First-principles data

## Ta$_{7}$Ni (I4/mmm), at 3 GPa
PBEsol results
average DOS within approximately ±0.2 eV of the Fermi level: 0.723 states/eV per atom